Computed values

crystal; space group; functional; lowest q = 0 optical phonon frequency ν_opt (minus sign if imaginary) [cm-1]
Ti2MnFePd2Al2; P-4m2; MACE-MPA-0 (machine-learned potential); 92.23
Mn5Ni; Amm2; SevenNet-0 (machine-learned potential); 85.16
HgTlAsSe; R3m; DFT (PBEsol); 23.64
PdAg2Te; Cmcm; DFT (PBEsol); -44.54